Computed values

| Formula | Case | Theory | Remark | Result |
|---|---|---|---|---|
| wurtzite AlN | point defect Ti(Al), neutral, 1 unpaired electron, 1e20 defects/cm³ | PBEsol (partly with r2SCAN force constants) + T-matrix and Boltzmann transport | the same calculation in r2SCAN missed its lab check; leaves out scattering by the defect's spin or reorientation; the force constants are rough; sensitive to a small gap between the defect's levels | mean phonon scattering rate at 2 THz due solely to defect-induced IFC changes 0.94 ns⁻¹; mean phonon scattering rate at 3 THz due solely to defect-induced IFC changes 8.5 ns⁻¹; mean phonon scattering rate at 4 THz due solely to defect-induced IFC changes 120 ns⁻¹; mean phonon scattering rate at 6 THz due solely to defect-induced IFC changes 99 ns⁻¹; mean phonon scattering rate at 8 THz due solely to defect-induced IFC changes 64 ns⁻¹; mean phonon scattering rate at 12 THz due solely to defect-induced IFC changes 46 ns⁻¹ |
| Ti(NMe2)4 adsorbed on Si0.5Ge0.5(100)-(2×1), with one Cl on each dimer atom | coverage 0.82 per nm², intact | r2SCAN+rVV10 | the gap nearly closes, so it's sensitive to the cell and method; one random arrangement of the alloy; at best metastable, as a reacted form is lower in r2SCAN+rVV10 | net QTAIM charge of the adsorbate 0.06 e; vacuum energy level shift on adsorption -0.21 eV |
| reaction [Cu(H₂PO₄)(H₂O)₄]⁺(aq) ⇌ [Cu(HPO₄)(H₂O)₄](aq) + H⁺(aq) | ligand, in any protonation state: phosphate | PBE0-D3(BJ)/SMD//B3LYP-D4 with 12 explicit outer waters | the same calculation in ωB97M-V/SMD missed its lab check; the method's mean absolute error on like measurements is 2.2 log units | acidity constant pK_a at 25 °C -2.6 |
| hydroxylated α-cristobalite SiO₂(101) with 4.9 single silanols per nm² | reaction O-WCl4* + SiH4 → O-WHCl3* + SiH3Cl (ligand swap with a co-reactant; following O-H* + WCl5 → O-WCl4* + HCl; the grafted W is bonded to one O and one OH of the surface), 1.63 nm² cell | RPBE//r2SCAN+rVV10 | not checked against measurements | Ea (relative to the adsorbed state) 0.55 eV; saddle-point energy relative to the separated reactants 0.67 eV; reverse barrier from the adsorbed products 0.56 eV; maximum uphill energy along the full pathway through desorption, from any state to any later one 0.67 eV |